Ti₂TaO₆ (C2/m, #12)
functional: r2SCAN+U
volume: 10.7 A^3/atom

LiNdS₂ (R3̄m, #166), (0001)-oriented surface, alternative slab cut
functional: r²SCAN
remark: may be polar
surface energy per unit area: 1.13 J m⁻²

Rb₂MnF₅ (P4/mmm, #123)
functional: HSE
calculated minimum direct energy gap: 4.10 eV
density ρ: 3.39 g/cm³

HfFeSb (F4̄3m, #216)
functional: GGA-PBE
density ρ: 10.26 g/cm³
formation energy ΔE_cp relative to the most competing phases: 8 meV/atom
crystal binding energy relative to isolated atoms: 5.04 eV atom⁻¹
DOS(E_F): 0.82 per eV per atom

LuB3O6 (Ibam)
functional: r²SCAN
density ρ: 5.30 g/cm³
formation energy ΔE_cp relative to the most competing phases: 31 meV/atom
crystal binding energy relative to isolated atoms: 6.93 eV atom⁻¹

Ni4BeB (P4/mcc)
functional: r²SCAN
magnetic moment per atom: 0.00 Bohr magnetons per atom

Cr3S4-type FeTi2S4 (C2/m)
functional: r²SCAN
formation energy from the elements: -1.33 eV atom⁻¹

K₂W₄O₁₃ (potassium tetratungstate) (P1̄, #2)
functional: HSE
calculated E_g: 3.26 eV